| Formula | System | Theory | Remark | Result |
|---|---|---|---|---|
| gallium zinc oxide (amorphous, 5 Ga per 1 Zn) | O atom (bonded to 1 Ga and 2 Zn; to 2 Ga and 2 Zn without the defect; 2.65 Å from the defect) at an O vacancy (charge +2; the missing O was bonded to 3 Ga and 1 Zn; nearest metals Ga at 1.9 Å, Ga at 2.3 Å, Zn at 2.5 Å, Ga at 2.8 Å and Ga at 3.0 Å) | r²SCAN | such values missed their lab check; a learned potential made the glass; includes a lasting rearrangement of the glass | ¹⁷O QCC (C_Q) 5.44 MHz; electric field gradient asymmetry parameter 0.69 |
| amorphous Ga-Zn oxide (Ga:Zn = 1:2) | O atom (bonded to 1 Ga and 3 Zn; 3.99 Å from the defect) at an O vacancy with one H 2.6 Å away (charge -1; as H on metal; the missing O was bonded to 4 Zn; the metals nearest to the vacant site are Zn at 1.5 Å, Zn at 1.6 Å, Zn at 1.8 Å, Zn at 2.1 Å and Zn at 3.5 Å) | LAK on r²SCAN geometries | such values missed their lab check; a learned potential made the glass; metals trap two of the electrons, and in HSE06 such forms are almost never as stable as charge +1 | ¹⁷O QCC (C_Q) -2.24 MHz |
| indium zinc oxide (amorphous, 1 In per 1 Zn) | O atom (bonded to 3 In and 1 Zn; to 4 In and 1 Zn without the defect; 3.30 Å from the defect) at an O vacancy (charge 0; the missing O was bonded to 3 In; nearest metals In at 2.0 Å, In at 2.3 Å, In at 2.6 Å, Zn at 3.2 Å and Zn at 3.3 Å) | LAK on r²SCAN geometries | such values missed their lab check; a learned potential made the glass; it may ionize in a larger cell | ¹⁷O QCC (C_Q) -2.22 MHz |
| non-crystalline In–Ga–Zn oxide with [In]:[Ga]:[Zn] = 1:2:1 | O atom (bonded to 3 Ga; 3.09 Å from the defect) at interstitial H (charge +1; as a hydroxyl; nearest metals Ga at 2.5 Å, Ga at 2.5 Å, Zn at 2.9 Å, In at 3.0 Å and In at 3.9 Å) | r²SCAN | such values missed their lab check; a learned potential made the glass | ¹⁷O QCC (C_Q) 4.05 MHz; electric field gradient asymmetry parameter 0.81 |